HfTiC2 (P4/mmm) | r²SCAN+rVV10 (remark: doubtful: it includes the strain energy of another functional's geometry) | E_form -1.0 eV atom⁻¹